At the r2SCAN+rVV10 level, the hexagonal Ti(0001)/hexagonal BaAgSb(10-10) interface shows a minimum interfacial distance of 2.56 Å and an interfacial dipole energy of 1.06 eV.

According to HSE06 with spin-orbit coupling where it matters, at 300 K, Cd6OS5 (P-4m2, #115) has a conduction-band DOS effective mass from HSE06 of 0.17 mₑ.

At the r2SCAN+rVV10 level, the hexagonal NbN(10-10)/cubic SrTiO3(100) interface shows a minimum interfacial distance of 1.88 Å and an interfacial dipole energy of 1.28 eV.

At the r2SCAN+rVV10 with HSE06 band edges level, the monoclinic Ga2O3(100)/P-AuBr(001) heterojunction shows a valence band step from AuBr to Ga2O3 of -2.11 eV and a conduction band step from AuBr to Ga2O3 of -0.449 eV.

According to r2SCAN+rVV10 with HSE06 band edges, the hexagonal Zr3Al3C5(0001)/cubic LiI(100) interface (remark: this method failed a lab check: a barrier's change between two metals on one substrate) has an electron injection barrier of 1.46 eV and a hole injection barrier of 3.50 eV.

At the a dielectric-dependent hybrid+SOC level, β-Al0.75In0.25GaO3/β-Al0.5Ga1.5O3 on β-Al0.5Ga1.5O3(001) (remark: this method failed a lab check: barrier for holes) shows a valence band step from β-Al0.5Ga1.5O3 to β-Al0.75In0.25GaO3 of -0.0223 eV.

According to HSE06+SOC, an In0.75Ga0.25As/In0.125Al0.875As0.4375Sb0.5625 heterostructure, pseudomorphic on In0.75Al0.25As(001) has a conduction band step from In0.75Ga0.25As to In0.125Al0.875As0.4375Sb0.5625 of 1.16 eV, a valence band step from In0.125Al0.875As0.4375Sb0.5625 to In0.75Ga0.25As of -0.0657 eV, a theoretical energy gap of In0.75Ga0.25As of 0.415 eV and a theoretical energy gap of In0.125Al0.875As0.4375Sb0.5625 of 1.51 eV.

According to r2SCAN meta-GGA, lanthanum nickel dicarbide (LaNiC2) (Amm2, #38) has a volume per atom of 14 Å3/atom.